GeSe2 in non-crystalline form, reaction Se-Se + H2 → Se-H + H-Se of one molecule with one Se-Se bond, single bond picked as typical, 2.34 Å, attacked Se with Se/Ge neighbour counts 1/1, leaving Se with Se/Ge counts 1/1, angle 102° to the bond / r2SCAN+rVV10 (remark: barely checked against measurements; a learned potential made the glass; other bonds change too; probably about 0.2 eV too low, to judge by coupled cluster on molecules) / energy of the activated complex relative to the free gas and the bare glass: 1.94 eV / Ea (from the molecule's lowest state next to the bond): 1.83 eV
amorphous La2Si2O7, reaction La-O + H2 → La-H + H-O of one molecule with one La-O bond, lowest found in a search over such bonds / r2SCAN+rVV10 (remark: barely checked against measurements; a learned potential made the glass; probably about 0.2 eV too low, to judge by coupled cluster on molecules; the search is unsure in glasses with a metal; the attacked bond doesn't fully break) / energy of the activated complex relative to the free gas and the bare glass: 0.34 eV
ZnSnO3 in non-crystalline form, reaction Zn-O + H2O → Zn-OH + H-O of one molecule with one Zn-O bond, at one representative 1.99 Å Zn–O bond, attacked Zn coordinated by 4 O, leaving O by 4 Zn at 90°, 109° and 113° to that bond / r2SCAN+rVV10 (remark: barely checked against measurements; a learned potential made the glass; other bonds change too; probably about 0.2 eV too low, to judge by coupled cluster on molecules; the search is unsure in glasses with a metal; the energy may include a settling of the glass) / energy of the activated complex relative to the free gas and the bare glass: 1.64 eV
a-SiOₓ (x = 1.5, Si44O66 model), reaction Si-Si + H2 → Si-H + H-Si of one molecule with one Si-Si bond, typical-bond average, N = 2 / r2SCAN+rVV10 (remark: barely checked against measurements; the glass is a bond-switching model; probably about 0.2 eV too low, to judge by coupled cluster on molecules) / energy of the activated complex relative to the free gas and the bare glass: 2.23 eV / Ea (from the molecule's lowest state next to the bond): 2.13 eV
densified amorphous SiO2 network, reaction Si-O + NH3 → Si-NH2 + H-O of one molecule with one Si-O bond, lowest of all such bonds tested / r2SCAN+rVV10 (remark: barely checked against measurements; the glass is a bond-switching model; probably about 0.2 eV too low, to judge by coupled cluster on molecules) / energy of the activated complex relative to the free gas and the bare glass: 0.24 eV
amorphous La2Hf2O7, reaction La-O + NH3 → La-NH2 + H-O of one molecule with one La-O bond, at one 2.55 Å bond picked as typical, with the attacked La bonded to 8 O, and the leaving O to 1 Hf and 3 La at angles of 90°, 102° and 103° to the bond / rev-vdW-DF2 on r2SCAN+rVV10 geometries (remark: barely checked against measurements; a learned potential made the glass; other bonds change too; probably about 0.2 eV too low, to judge by coupled cluster on molecules; the search is unsure in glasses with a metal; the energy may include a settling of the glass; a higher saddle may lie on the way) / energy of the activated complex relative to the free gas and the bare glass: 1.74 eV
amorphous carbon-doped silicon oxide (SiCOH) with a methyl/Si molar ratio of one third (represented by Si30C10O55H30), reaction Si-CH3 + CH3OH → Si-OCH3 + CH4 of one molecule with one Si-CH3 bond, lowest of all such bonds tested / r2SCAN on r2SCAN+rVV10 geometries (remark: barely checked against measurements; the glass is a bond-switching model; probably about 0.2 eV too low, to judge by coupled cluster on molecules) / energy of the activated complex relative to the free gas and the bare glass: 1.55 eV
Si(100)-(2×1), with one Cl on each dimer atom, etch step Cl(g) → Cl (on its neighbour Si), with the surface's C-Si (the named bond) parted (the first reaction of Cl• near the C-Si dimer bond of (*Si)2(*SiCl)CCl; C in place of the reacting Si atom), 1.18 nm² cell / HSE06-D3(BJ)//r2SCAN+rVV10 (remark: this method missed its lab check on barriers; another bond may react more easily; semilocal DFT tends to lower or remove radicals' barriers; the etchant has already bound at the start; the saddle may be that of another motion; without the halogen atom's spin-orbit coupling) / transition-state energy relative to the separated reactants: -0.20 eV
LaAlO3 in non-crystalline form, reaction Al-O + H2 → Al-H + H-O of one molecule with one Al-O bond, for a representative 1.81 Å bond between the Al under attack (bound to 5 O) and the leaving-group O (bound to 2 Al and 1 La, at 114° and 125° to the bond) / r2SCAN+rVV10 (remark: barely checked against measurements; a learned potential made the glass; other bonds change too; probably about 0.2 eV too low, to judge by coupled cluster on molecules; the search is unsure in glasses with a metal; the attacked bond doesn't fully break) / energy of the activated complex relative to the free gas and the bare glass: 2.46 eV
amorphous SiOₓ with x = 1.75 (modelled as Si40O70), reaction Si-O + HCl → Si-Cl + H-O of one molecule with one Si-O bond, at one 1.65 Å bond picked for a low transition state, with the attacked Si bonded to 3 O and 1 Si, and the leaving O to 2 Si at an angle of 146° to the bond / rev-vdW-DF2 on r2SCAN+rVV10 geometries (remark: barely checked against measurements; the glass is a bond-switching model; probably about 0.2 eV too low, to judge by coupled cluster on molecules) / energy of the activated complex relative to the free gas and the bare glass: 0.76 eV / Ea (from the molecule's lowest state next to the bond): 1.19 eV
hydrogenated amorphous silicon, with 10% H (modelled as H12Si108), reaction Si-H + H2S → Si-SH + H2 of one molecule with one Si-H bond, at one 1.5 Å bond picked for a low transition state, with the attacked Si bonded to 1 H and 3 Si, and the leaving H to 1 Si / rev-vdW-DF2 on r2SCAN+rVV10 geometries (remark: barely checked against measurements; a learned potential made the glass; some cells of the glass have a lower form; probably about 0.2 eV too low, to judge by coupled cluster on molecules; the highest of 3 saddles; a higher saddle may lie on the way; the gap nearly closes, so one determinant may be unreliable) / energy of the activated complex relative to the free gas and the bare glass: 0.35 eV
InGaZnO4 in non-crystalline form, reaction Zn-O + NH3 → Zn-NH2 + H-O of one molecule with one Zn-O bond, typical site, 1.97 Å Zn–O bond between the attacked Zn (bonded to 5 O) and the leaving O (bonded to 1 Ga, 1 Zn and 1 In, at 99° and 126° to the bond) / rev-vdW-DF2 on r2SCAN+rVV10 geometries (remark: barely checked against measurements; a learned potential made the glass; other bonds change too; probably about 0.2 eV too low, to judge by coupled cluster on molecules; the search is unsure in glasses with a metal; the attacked bond doesn't fully break) / energy of the activated complex relative to the free gas and the bare glass: 2.43 eV